With r²SCAN, we obtain for Zr3HfCa4Te12 (P-1) (remark: doubtful: it includes the strain energy of another functional's geometry) an energy of mixing from CaHfTe3 and CaZrTe3 in the Pnma structure of -0.288 meV/atom.